Computed values

At the GGA-PBE level, Al3Sc2Y2N7 [R-3m] (+3.6% biaxial strain in the (0001) plane) shows an energy difference ΔE with respect to the unstrained lattice of 37.40 meV atom⁻¹ and an average in-plane normal stress (+ tensile, − compressive) of 14.24 GPa.

According to RPBE, SnNi2Ag [F-43m] has a DOS within ~0.2 eV of EF of 0.657 states/eV per atom and a mean Fermi speed of 5.452 10⁵ m/s.

At the GGA-PBEsol level, a freestanding sheet of Ge4S5Se3 (on the lattice of Sn4S5Se3) shows a mean NN distance of 2.500 Å, a z_max − z_min of the atomic positions of 2.981 Å and a ⟨d⟩ from the Ge site to its 6 NNs of 2.536 Å.

According to revPBE, Ge2SSe [Pmm2] has a V/N of 23.0 A^3/atom.

At the SevenNet-l3i5 (machine-learned potential) level, ZrNb3O8 [Cmmm] (+3.6% biaxial strain in the (010) plane) shows an energy difference ΔE with respect to the unstrained lattice of 42.58 meV atom⁻¹ and an average in-plane normal stress (+ tensile, − compressive) of 17.85 GPa.

At the r2SCAN+D4 level, MgS [P63mc] (-3% biaxial strain in the (0001) plane) shows a computed band gap of 4.18 eV.

At the HSE06@PBE level, SnSSe [Cm] shows a computed lowest direct band-gap energy E_dir of 1.110 eV.

According to GGA-PBE, ZnMgO2 [P3m1] (at 15 GPa) has a volume change of -9.611 %.

According to CHGNet 0.3.0 (machine-learned potential), Ga2ScYO6 [P-3m1] (+3% biaxial strain in the (10-10) plane, other dimensions held) has an energy difference ΔE with respect to the unstrained lattice of 24.60 meV atom⁻¹ and an average in-plane normal stress (+ tensile, − compressive) of 10.10 GPa.

At the DFT-LDA level, CdSn5O6 [Pmm2] (-1% biaxial strain in the (001) plane) shows a computed band gap of 0.00 eV.

At the DFT-LDA level, BaMn2SbBi [P3m1] (on the lattice of CaMn2SbBi) shows a net magnetization of 0.00 μB per atom.

According to MACE-MPA-0 (machine-learned potential), Bi4PO4I [C2/m] has a formation energy from the elements of -0.93 eV per atom.